SrRu2GeAs (Fmm2), I4mm order by rSCAN => density of states within about 0.4 eV of the Fermi energy 0.460 states/eV per atom
tetragonal Co2B (#140), NSP calculation by PBEsol+SOC => density of states within about 0.4 eV of the Fermi energy 1.580 states/eV per atom, ΔE vs. the FM-initialized calculation 55.92 meV per Co atom
tetragonal TaNbWMo (#99) by LAK => density of states within about 0.4 eV of the Fermi energy 0.741 states/eV per atom
tetragonal CrAu3 (#139) by DFT-PBEsol => density of states within about 0.4 eV of the Fermi energy 0.330 states/eV per atom, largest single-site spin moment (m_max) 3.494 μ_B, orbital moment of the most magnetic element -0.037 μ_B, VRH shear modulus G 50.04 GPa, VRH Young's modulus 136.1 GPa, isotropic Poisson ratio (VRH) 0.360
trigonal Ti2CN (#164), ordered, space group P-3m1, 33% unlike pairs by DFT (LDA) => density of states within about 0.4 eV of the Fermi energy 0.331 states/eV per atom
monoclinic Y4ZnPdAu2Al8 (#8), +3% [001] uniaxial strain, lateral dimensions fixed by DFT (r2SCAN) => density of states within about 0.4 eV of the Fermi energy 0.352 states/eV per atom, elastic strain energy 9.204 meV/atom, σ_uniaxial (tensile > 0) 4.946 GPa
cubic Rb2MnFeC6N6 (#225), uniaxial strain ε = +1% along [111] by DFT-PBEsol => density of states within about 0.4 eV of the Fermi energy 0.265 states/eV per atom, spin polarization near EF -91.15 %, largest single-site spin moment (m_max) 0.802 μ_B, elastic strain energy 0.059 meV/atom, σ_uniaxial (tensile > 0) 0.121 GPa
Co2Ni3Pt5Cu6 (P1), P1 order with 62% unlike pairs by DFT-PBEsol => density of states within about 0.4 eV of the Fermi energy 0.994 states/eV per atom, spin polarization near EF -38.04 %, largest single-site spin moment (m_max) 1.758 μ_B, energy measured from that of the P1 ordering with an unlike-pair fraction of 59% 2.501 meV/atom